HSE06 gives vacancy-assisted diffusion of substitutional selenium on arsenic sites in CuAu-I ordered In0.5Ga0.5As (an ordered alloy, path: the lowest for long-range travel within one plane, charge +2) (remark: the pair may not be bound; not checked against measurements) a migration energy of 2.51 eV.
PBEsol on r2SCAN geometries gives Re migration by the vacancy mechanism in NbB2 (P6/mmm) (on Nb's site, paired with a vacancy of Nb) (remark: not checked against measurements; activation energies built on it missed their lab check) a barrier to migration parallel to the (001) plane of 5.42 eV, an upper bound on the 3D migration barrier of 8.29 eV and a highest transition-state energy among the impurity hops, referenced to the ground-state impurity–vacancy complex of 4.54 eV.